- NiZnLaGe₂ (I4̄m2): GGA-PBEsol elastic constant C33 167.9 GPa, elastic constant C44 39.57 GPa, Poisson's ratio (Hill average) 0.301, longitudinal speed of sound in a polycrystal 4.720 km/s, transverse speed of sound in a polycrystal 2.518 km/s, elastic Debye temperature 321.4 K